Calculated properties

wurtzite GaN, complex of As incorporated on the N sublattice and Be incorporated on the Ga sublattice (As_N–Be_Ga), charge 0, spin 1/2, about Cs symmetry, nucleus: Ga with 4 N at 1.94 to 1.95 Å, 4.77 Å from the atom with the most spin, mean of 2 alike by DD-PBE0 on HSE06 geometries (remark: the sign means little, as η is near 1) → CQ(⁶⁹Ga) 3.16 MHz
beta-Ga₂O₃, complex of Ti incorporated on the Ga sublattice and Zn incorporated on the Ga sublattice (Ti_Ga–Zn_Ga), charge +1, spin 1/2, on the Ga site with 4 O at a mean 1.84 Å and the Ga site with 6 O at a mean 2.00 Å, about C1 symmetry, nucleus: Ga with 4 O at 1.81 to 1.91 Å, 1.91 Å from the atom with the most spin by HSE06 → CQ(⁶⁹Ga) 31.1 MHz, η_EFG 0.69, Voronoi spin population of the atom -0.006 electrons, net s-electron spin within the atom's projector augmented-wave sphere -0.004 electrons, PAW-sphere p spin population of the atom -0.008 electrons, atomic d spin population ρd (PAW sphere) 0.003 electrons
bixbyite In2O3 in Ia-3, Ga on In's site next to Ga on In's site, charge +1, spin 1/2, on the In site with 6 O at a mean 2.18 Å and the In site with 6 O at a mean 2.19 Å, about C1 symmetry, nucleus: Ga with 6 O at 1.97 to 2.09 Å, part of the defect, 2.08 Å from the atom with the most spin by PBEsol on HSE06 geometries → CQ(⁶⁹Ga) 13.2 MHz, Voronoi spin population of the atom -0.006 electrons
InGaZnO₄ in P2/m, Co incorporated on the Ga sublattice (Co_Ga), Ga and Zn ordered in rows, charge -1, spin 3/2, about Cs symmetry, nucleus: Ga with 5 O at 1.85 to 2.20 Å, 3.31 Å from the atom with the most spin, mean of 2 alike by DD-PBE0 on HSE06 geometries (remark: the sign means little, as η is near 1) → CQ(⁶⁹Ga) -16.1 MHz